First-principles data

orthorhombic NiSi in Pnma, Ag_Ni, 1 in 16 / PBE / density of states within about 0.4 eV of the Fermi energy 0.309 states/eV per atom